crystal & space group & case & theory & result \\
\hline
tetragonal V$_4$Co$_5$Sb$_5$ & I-4, tetragonal & Mo$_{V}$ center, 1 out of 8 & DFT-PBEsol & substitutional energy 0.90 eV \\
rhombohedral Ti$_3$ZnN & R-3m, rhombohedral & - & HISS & calculated bandgap energy 0.00 eV \\
hexagonal Zr$_2$BTe & P6$_3$/mmc, hexagonal & - & DFT (r2SCAN) & lowest zone-center optical phonon frequency (negative if imaginary) 90.04 1/cm \\
cubic Sm$_3$YRh$_4$ & Im-3m, cubic & - & DFT-PBEsol & net magnetic moment μ 2.03 Bohr magnetons per atom \\